- PaFe4P12 [Im-3]: hybrid DFT (HSE06) calculated least direct gap 1.29 eV
- HgC2H6 [P21/c]: hybrid DFT (HSE06) calculated least direct gap 5.17 eV
- Fe2TeCl2 [I-4m2]: r2SCAN+U+rVV10 calculated least direct gap 2.04 eV
- CsAgTe [Pnma]: DFT (r2SCAN) calculated least direct gap 2.16 eV